Calculations on HIr8Os8Ta6V2Zn8 in P1 (no spin) with DFT (r2SCAN) yield a ρ_calc of 16.97 g/cc, a cohesive energy (E_coh) of 6.23 eV/atom and a density of states at the Fermi level of 0.318 per eV per atom.

With DFT (r2SCAN), we obtain for Rb6OSeF2 in R-3 a ρ_calc of 3.10 g/cc, a decomposition energy (negative if stable) of 51 meV/atom and a cohesive energy (E_coh) of 2.95 eV/atom.